Simulation summary

When lead tetraborate (Pmn2₁, #31) is calculated with HSE06, the computed widest DOS gap near the Fermi level E_F is 5.614 eV and the computed energy gap between occupied and unoccupied states is 5.614 eV.
When the neutral Cuᵢ defect in Na₅CuO₂Te (P4/mmm, #123) (supercell of 36 atoms) is calculated with DD-RSH-CAM (remark: doubtful: the run may have ended in a false, metastable or unconverged electronic or spin state), the computed widest DOS gap near the Fermi level E_F is 1.419 eV, the computed energy gap between occupied and unoccupied states is 1.419 eV and the largest atomic spin magnetic moment is 0.461 Bohr magnetons.